crystal; symmetry; case; functional; remark; surface energy [J/m2]
Ag8Al; I4/mmm; (1 0 0) slab, film thickness 8.5 Å; r2SCAN+D4; doubtful: it includes the strain energy of another functional's geometry; 1.3
MgCdHgTe3; Cm; (0 1 0) slab, film thickness 9.2 Å; DFT-r2SCAN; -; 0.3